Calculated properties

HSE06@PBE run on InGaAlP3 (space group P3m1), (11-20) surface, 7.9 Å film finished: IP = 5.91 eV
GGA-PBEsol run on Sc2YGaN4 (space group Pmmm), C substituting for N (next to 2 Ga, 2 Sc and 2 Y), 1 in 16 (remark: doubtful: the moment doesn't fit the electron count, so bands are partly filled on this k-mesh) finished: net spin magnetic moment per cell = 0.691 μ_B, largest single-site spin moment (m_max) = 0.147 μ_B
GGA-PBE run on LiI3O8 (space group #81) (remark: doubtful) finished: harmonic average of the effective mass of holes over crystal directions = 3.252 m₀
rev-vdW-DF2 run on Sn4Cu (space group #68) finished: DOS within ~0.2 eV of E_F = 0.431 states/eV per atom
r2SCAN+D3(BJ) run on HfSeTe (space group #156), two-dimensional (2D) nanosheet, 1 layer finished: computed minimum direct energy gap = 0.993 eV
r²SCAN run on Cd3Ca (space group #221), neutral native Ca interstitial (Ca_i), 32-atom cell finished: DOS within ~0.4 eV of E_F = 0.479 states/eV per atom
HSE06@PBE run on AlBN2 (space group #8), (010) face, 4.0 Å film finished: computed band-gap energy = 2.47 eV
MACE-MPA-0 (machine-learned potential) run on ordered Ta0.5Nb0.5Al3 (space group #12) (remark: without LO-TO splitting) finished: highest-frequency Γ mode without LO–TO splitting = 371 cm⁻¹
GGA-PBEsol run on Co3FeS8 (space group #148), S-site Se (SeS) (next to 3 Co and 1 S), 1 in 16 finished: DOS within ~0.4 eV of E_F = 0.546 states/eV per atom, spin polarisation near the Fermi level = 28.81 %, net spin magnetic moment per cell = 4.691 μ_B, largest single-site spin moment (m_max) = 0.638 μ_B
GGA-PBEsol run on GaCr2C MAX phase, (11-20) face, 5.7 Å film (remark: doubtful) finished: surface energy σ = 2.85 J/m2
r²SCAN run on NaCl-type SnSe finished: ΔE_f = -0.41 eV atom⁻¹ [experiment: SnSe (Pnma): formation enthalpy = -21.7 kcal/mol (298 K, hot-zone calorimetry)]
MACE-MPA-0 (machine-learned potential) run on ordered In0.5Ga0.5Se0.75Te0.125S0.125 (space group #38) finished: average volume per atom = 27.6 Å³/atom